Compound  Space group  System  Method  Remark  Result
gas-phase dipolar dissociation e⁻ + ScCl → Sc⁺ + Cl⁻ + e⁻  -  -  r2SCAN-D4//ωB97X-D3(BJ)  not checked against measurements; a ground state's spin is unsure; an electronic state is unsure  thermochemical onset at 0 K 7.51 eV
B2 ruthenium aluminide  -  tungsten substitutional on ruthenium  RPBE  not checked against measurements  defect relaxation volume 4.4 Å^3; formation energy sensitivity to equibiaxial tensile strain in the (001) plane, ∂E_form/∂ε -56 meV/%; ∂E_form/∂ε for [100] uniaxial loading with free lateral relaxation, tensile strain positive -19 meV/%
silicon adatom on the silicon-terminated (021) face of C49-phase ZrSi2  -  most stable of the surface-atom displacements tried in the original surface cell  RPBE  the same calculation in r2SCAN missed its lab check on pure metals' adatoms; a lower path may exist; uses lower magnetic states in which it wasn't relaxed  migration energy barrier transverse to [100] 0.89 eV; E_a of diffusion ⊥ [100], formation energy included, stoichiometric crystal at 300 °C 1.10 eV
gas-phase dissociative electron attachment e⁻ + InMe3(SMe2) → InMe2(SMe2)⁻ (as loosely held pieces) + CH3  -  -  PBE0-D3(BJ)//ωB97X-D3(BJ)  not checked against measurements  thermochemical onset at 0 K 1.74 eV
the aqueous cleavage of the Si-O bond of SiF3-OSO2OH (a cluster model of SiO2 in sulfuric acid) by acid hydrolysis with H3O⁺  -  3 further explicit waters, etchant at 1 mol/L, associative path  ωB97M-V/C-PCM//B3LYP-D4  this method missed its lab check; probably too high, as the hydronium must stay beside the bond  free energy of the pre-reaction complex with respect to the isolated reactants at 25 °C 17.2 kJ mol⁻¹; ΔG of TS1 for Si-O bond formation at 25 °C with respect to the separate reactants 46.4 kJ mol⁻¹; free-energy difference at 25 °C (first intermediate, an adduct, minus separated reactants) 48.4 kJ mol⁻¹; G_rel of intermediate 2 (adduct, 25 °C, reference: reactants at infinite separation) 15.3 kJ mol⁻¹; free-energy change from the separated reactants to the third transition state at 25 °C (breaking of the Si-O bond and transfer of 2 H) 37.4 kJ mol⁻¹; Gibbs energy of the third reaction intermediate (adduct) minus the summed Gibbs energies of the individual reactants at 25 °C 44.1 kJ mol⁻¹
Rh(CH3C(O)CC(CH3)O)(acac)2 adsorbed on Al/Rh-terminated RhAl(110)  -  acac: acetylacetonate  r2SCAN+rVV10//rev-vdW-DF2  the same calculation in rev-vdW-DF2 missed its lab check; the surface itself rearranges; close to its periodic image, so may depend on the cell's size  E_form using solid Rh and CH4, H2O and H2 gases as references 15.39 eV
baddeleyite-type hafnia  -  hydrogen interstitial neighboring a fluorine substitutional on oxygen, charge +1, spin 1/2, on the O site with 3 Hf at a mean 2.08 Å, about C1 symmetry, nucleus: O with 4 Hf at 2.12 to 2.29 Å, 2.13 Å from the atom with the most spin  r2SCAN on HSE06 geometries  this charge is never the stable one; in a test radical the isotropic part was over 25% off the all-electron value  ¹⁷O isotropic hyperfine coupling constant -8.29 MHz; anisotropic ¹⁷O hyperfine coupling constant b (A∥ = a + 2b) -6.85 MHz
monoclinic ZrO2  P21/c  Ge on Zr's site, charge +1, spin 1/2, about C1 symmetry, nucleus: Zr with 7 O at 2.03 to 2.22 Å, 2.21 Å from the atom with the most spin  HSE06  the isotropic part is numerically unsure by about 3 MHz; the isotropic part lacks core polarization  ⁹¹Zr hyperfine interaction tensor eigenvalue closest to zero 8.47 MHz; intermediate-magnitude principal value of the ⁹¹Zr hyperfine tensor 9.66 MHz; ⁹¹Zr principal hyperfine coupling constant of largest magnitude 10.6 MHz
gas-phase dissociation Ni(OMe)⁻ → Ni + OCH3⁻  -  -  ωB97M-V//ωB97X-D3(BJ)  not checked against measurements; the double hybrid and the other functionals disagree; a ground state's spin is unsure; an electronic state is unsure  energy change on dissociation at 0 K 2.45 eV
gas-phase reaction CrO2(NH2)2 → CrO2(NH2) + NH2  -  -  a collision-limit estimate on r2SCAN-D4//PBE0-D3(BJ)  not checked against measurements  maximum possible log10 k∞ at 200 °C, k∞ in s⁻¹ -13.0; maximum possible log10 k∞ at 300 °C, k∞ in s⁻¹ -7.6; maximum possible log10 k∞ at 400 °C, k∞ in s⁻¹ -3.8
nitrogen substituting for oxygen in amorphous indium gallium zinc oxide (In:Ga:Zn = 2:3:1)  -  O site originally coordinated by Ga (1.98 Å) and three In (2.14, 2.20 and 2.28 Å)  DD-PBE0  a learned potential made the glass; not checked against measurements, and a related check on crystals missed; a single hole may be bound too weakly; one site in one model  effective Hubbard correlation energy U of the defect -1.25 eV
gas-phase reaction WF6 + Si(NH2)(OSiH3)3 → W(NHSi(OSiH3)3)F5 + HF  -  second reactant: a molecular model of an amino group on oxide; surface modeled: silicon oxynitride  ωB97X-D3(BJ)  -  ΔS‡ (298 K, 1 bar, singlet path, vs. separated reactants) -196.7 J/(mol K); change in zero-point energy on going from the free reactants to the singlet transition state 3.0 kJ mol⁻¹
breaking of the Ge-Si bond in a cluster model of SiGe, GeH(SiH3)F-SiH3, on reaction with OH⁻ in the aqueous phase  -  3 additional explicit water molecules, 1 M etchant, associative mechanism  PBE0-D3(BJ)/SMD//B3LYP-D4  this method missed its lab check; no saddle was found, so a constrained structure stands in for it  Gibbs energy of the second transition state relative to the separated reactants (Ge-O forms and Ge-Si breaks, 25 °C) 156.0 kJ/mol
wurtzite gallium nitride  -  hydrogen interstitial neighboring the gallium vacancy, charge -1, spin 1/2, about C1 symmetry, nucleus: N with 3 Ga at 1.93 to 1.94 Å, with the most spin  HSE06  -  a_iso(¹⁴N) 35.8 MHz; ¹⁴N anisotropic hyperfine constant b (A∥ = a + 2b) 38.3 MHz; C_Q(¹⁴N) 4.22 MHz; η_EFG 0.04; ∫(ρ↑ − ρ↓) dV over the atom's Voronoi cell 0.838 electrons; integrated s spin density inside the atomic PAW sphere 0.023 electrons
clean GaAs(001)-β2(2×4)  -  reaction H2S(g) → SH* + H* (dissociative adsorption; SH goes to the Ga atom and H to the As atom) at a threefold atom at the trench's edge and the dimer atom that it bears (bare Ga and bare As), 2.55 nm² cell  transition-state theory on HSE06-D3(BJ)//r2SCAN+rVV10  r2SCAN+rVV10 missed its lab check on barriers  lg(r/s⁻¹) per free surface site, gas → TS, 1 Torr, 400 °C 2.9; lg(r/s⁻¹) per free surface site, gas → TS, 1 Torr, 550 °C 2.9; lg(r/s⁻¹) per free surface site, gas → TS, 1 Torr, 700 °C 2.9; log10 of the rate constant in s⁻¹ from the adsorbed state at 400 °C 7.2; log10 of the rate constant in s⁻¹ from the adsorbed state at 550 °C 8.2; log10 of the rate constant in s⁻¹ from the adsorbed state at 700 °C 9.0
interstitially dissolved C at the 53° asymmetric (12 -10 -2 3)/(-4 -6 10 13) grain boundary of hcp Ru  -  site ranked 117 of 123 by stability with a machine-learned interatomic potential (1 = most stable), 0.77 solute atoms/nm²  RPBE  not checked against measurements  segregation energy vs. lowest-energy bulk site in Ru (E_seg < 0: bound) 0.60 eV
lone Ti ad-atom directly on TiC(100), with no layer in between  -  -  rev-vdW-DF2  the same calculation in r2SCAN+rVV10 missed its lab check on barriers  hopping barrier along the easiest diffusion direction 0.453 eV
gas-phase dissociation TaF4(SMe) → TaF4 + SMe  -  -  r2SCAN-D4//ωB97X-D3(BJ)  not checked against measurements  ΔE_diss(0 K) 3.30 eV
AlH(CH3)2Cl* → AlH(CH3)2* + Cl* on Al/Ir-terminated IrAl(110)  -  -  r2SCAN+rVV10//rev-vdW-DF2  the same calculation in rev-vdW-DF2 missed its lab check; a bond is so stretched that an adsorbate may be little more than its pieces; the top lies below the separated reactants or products  transition-state energy relative to the adsorbed reactant 0.29 eV
amorphous In-Ga-Zn oxide (In:Ga:Zn = 1:1:2)  -  O atom (bonded to 1 In, 1 Ga and 2 Zn; 3.44 Å from the defect) at an O vacancy holding two H (charge 0; as two H on metals; the missing O was bonded to 3 In and 1 Zn; nearest metals In at 2.1 Å, Zn at 2.3 Å, In at 2.5 Å, In at 2.6 Å and Zn at 3.4 Å)  HSE06 on r2SCAN geometries  such values missed their lab check; a learned potential made the glass; includes a lasting rearrangement of the glass  ¹⁷O quadrupolar coupling constant C_Q 1.97 MHz
InGaZnO4 (amorphous, quench rate = 270 K/ps)  -  O atom (neighbours Zn at 1.98 Å (which has 4 O), Zn at 2.11 Å (3 O), In at 2.13 Å (6 O), In at 2.16 Å (5 O); 2.82 Å from the defect) at an O vacancy (charge 0; the missing O was bonded to 2 In and 1 Zn; nearest metals Zn at 1.7 Å, In at 1.8 Å, In at 2.3 Å, Ga at 3.2 Å and Ga at 3.2 Å)  r2SCAN ΔSCF  not checked against measurements; a learned potential made the glass  core-electron binding energy shift ΔCEBE of O 1s from the O mean in the defect-free film -0.56 eV
zincblende GaN with 16.7% Sc cation substitution  -  stress-free, Ga40Sc8N48 SQS supercell, one configuration  HSE06 on r2SCAN+rVV10 geometries  not checked against measurements  relative energy (wurtzite phase = 0) 23.3 meV per formula unit
hydrogen interstitial (H_i) in a-In-Ga-Zn-O with In:Ga:Zn = 10:1:1  -  E_F at CBM, ½H2 as reference state, 177-atom structure no. 4  HSE06 (relaxed in HSE06)  a learned potential made the glass; the activation energy is too high, to judge by measurements  formation plus migration energy for long-range diffusion, from the lowest-energy site, charge state +1 -0.09 eV
amorphous Al2O3 surface with an OH density of 7.2 nm⁻²  -  reaction O-[C3H7Cl2Si]* + MoCl5 → O-MoCl4* + [C3H7Cl2Si]Cl at a full inhibitor layer of trichloro(propyl)silane (bound by Si(nPr)Cl3 + H* → SiC3H7Cl2* + HCl; 2.7 per nm²), less one molecule per cell,, lateral cell area: 1.11 nm²  optB88-vdW//r2SCAN+rVV10  not checked against measurements; one patch of a glass that a learned potential made; the slab has a lower form  E(adsorbed products) − E(separated reactants) -0.73 eV; energy of the separated products relative to the separated reactants -0.15 eV
wurtzite AlN  P63mc  vacancy of Al next to interstitial H, charge 0, spin 1, about Cs symmetry, nucleus: Al with 4 N at 1.87 to 1.89 Å, 1.89 Å from the atom with the most spin, mean of 2 alike  PBEsol on HSE06 geometries  -  ²⁷Al C_Q 3.18 MHz; ∫(ρ↑ − ρ↓) dV over the atom's Voronoi cell 0.005 electrons
amorphous multicomponent oxide with In, Ga and Zn cations in a mole ratio of 1:3:2  -  O atom (bonded to 1 Ga and 2 Zn; 3.56 Å from the defect) at an O vacancy holding one H (charge -1; as H on metal; the missing O was bonded to 1 In and 2 Ga; nearest metals Ga at 1.5 Å, Ga at 1.7 Å, In at 2.7 Å, Zn at 3.1 Å and In at 3.5 Å)  LAK on r2SCAN geometries  such values missed their lab check; a learned potential made the glass; metals trap two of the electrons, and in HSE06 such forms are almost never as stable as charge +1  ¹⁷O quadrupolar coupling constant C_Q 4.18 MHz
electron-induced heterolytic cleavage ReOF5 → ReOF4⁺ + F⁻ in the gas phase  -  -  B2GP-PLYP-D3(BJ)//ωB97X-D3(BJ)  not checked against measurements  thermochemical onset at 0 K 9.85 eV
clean W(110)  -  (diisopropylamino)silane adsorbed on a full inhibitor layer of aniline (bound by aniline → C6H6N* + ½ H2; 2.0 per nm²), surface cell area 1.48 nm², p = 10 Pa  transition-state theory on optB88-vdW//r2SCAN+rVV10  not checked against measurements; with estimated vibrations  log10(equilibrium coverage) of the molecularly adsorbed species at 250 °C, as a fraction of sites and with reactions neglected 0.0
clean Si(100)-p(2×2) with buckled dimers  -  O atom (bonded to C; one of 2 alike) of intact adsorbed CoCp(CO)2, coverage = 0.85/nm2  PBEsol ΔSCF on r2SCAN+rVV10 geometries  its lab check passed, but had no case like this; partly dissociated, with a bond stretched by over 18%; less sure, as electrons probably drifted into a level that the hole pulls down  O 1s XPS binding energy referred to the vacuum level of the surface before adsorption and calibrated to a single measured peak 538.45 eV
aqueous cleavage of the Si-H bond of Si-H on the dimer of a nine-atom cage cut from Si(100) and capped with H (a cluster model of silicon) by HF  -  extra explicit H2O: 3, etchant: 1 mol/L, pathway: direct, no adduct  ωB97M-V/C-PCM//B3LYP-D4  this method missed its lab check; the change with temperature is unreliable  log10 of the reaction rate per bond in 1/s from the Eyring equation at 80 °C with 1 M etchant -7.8
the gas-phase dissociation Zr(SH)3 → Zr(SH)2 + SH  -  -  CCSD(T)//ωB97X-D3(BJ)  not checked against measurements; a ground state's spin is unsure  ΔE_diss(0 K) 4.06 eV
SnO2 (tetragonal, P42/mnm) with 4.17% Ta occupancy of the Sn site (1.1×10²¹ cm⁻³)  -  periodically repeated neutral dopants, lattice constants fixed at the undoped r2SCAN values, no SOC  LAK on r2SCAN geometries  not checked against measurements  band velocity renormalization v/v_undoped at the Fermi surface (corrected for Brillouin-zone folding) 0.96; unfolded-band spectral weight at k_F 95 %; Ta character of the band at the Fermi surface 1.5 %; replaced-atom character of the undoped band at the Fermi surface 2.3 %